Within HSEsol+SOC, Ti3N4 (Pnma) is found to have a calculated direct gap E_g,dir of 0.935 eV.
C2BrNO (P-1) (on the lattice of C2ClNO) was studied in evGW0@r²SCAN, where its calculated direct gap E_g,dir equals 6.222 eV.
Within revPBE0, ScB3N4 (Cm) is found to have a calculated direct gap E_g,dir of 3.201 eV.
Within revPBE0, BS (P-3m1) is found to have a calculated direct gap E_g,dir of 5.215 eV.